Crystal & Case & Theory & Remark & Result \\
\hline
germanium-I & Sn–vacancy pair (SnGe–VGe), μ_tot(q = -1) = 1 μB, μ_tot(q = -2) = 0 μB & HISS & it has rearranged away from the named sites; depends on the cell's size; such barriers missed their lab check, and real ones can be far lower & hole capture barrier from Marcus theory (initial charge state -2) 1.34 eV \\
alpha-aluminium oxide & Rh dopant on an Al site (RhAl), μ_tot(q = 0) = 0 μB, μ_tot(q = -1) = 1 μB & HSE06 & such barriers missed their lab check, and real ones can be far lower & Marcus electron-capture barrier, q = 0 0.22 eV; hole capture barrier from Marcus theory (initial charge state -1) 2.23 eV \\